DFT results

r2SCAN + SOC + Boltzmann transport with a constant mean free path predicts that ZrGeSb (space group P4/nmm, tetragonal) (crystal structure from r2SCAN) (remark: the same calculation in r2SCAN missed its lab check; a component's sign depends on the scattering that is assumed; so anisotropic that a polycrystal's value can lie far from the mean) has an ordinary RH (B ∥ a, B → 0, 295 K) of 3.01 ×10⁻¹⁰ m³/C, a low-field ordinary RH (295 K, H ∥ c) of 4.20 ×10⁻¹⁰ m³/C and an orientation-averaged normal Hall coefficient at 295 K (low field, negative for n-type conduction) of 3.41 ×10⁻¹⁰ m³/C.
LAK on r2SCAN geometries gives an O atom (bonded to 2 In and 1 Ga; 3.93 Å from the defect) at interstitial H (charge -1; as a hydroxyl; nearest metals Zn at 2.3 Å, Zn at 2.4 Å, Ga at 2.5 Å, In at 2.7 Å and In at 3.0 Å) in a-InGaZnO (In:Ga:Zn = 1:2:1) (remark: such values missed their lab check; a learned potential made the glass; metals trap two of the electrons, and in HSE06 such forms are almost never as stable as charge +1; the sign means little, as η is near 1) a ¹⁷O C_Q of 4.03 MHz.
RPBE//rev-vdW-DF2 gives Cp adsorbed on Ni-terminated δ-Ni2Si(100) (axes b < a < c) (remark: the same calculation in rev-vdW-DF2 missed its lab check) an energy of formation from CH4(g) and H2(g) of 6.15 eV.
RPBE//rev-vdW-DF2 predicts that CH3OH* dissociation into CH3* and OH* on Rh(111) (remark: not checked against measurements) has a ΔE_rxn (species adsorbed separately) of 0.23 eV.